[hybrid DFT (HSE06)] diamond cubic Si in Fd-3m, point defect Ni_{i}, zero net charge (remark: rough, as an atom is too loosely held to be harmonic): longitudinal force constant Φ_L(Ni–Si) for the 3 Si atoms nearest to Ni = 4.2 eV/Å², bond-stretching force constant k between Ni and its 4th through 6th closest Si atoms = 3.4 eV/Å²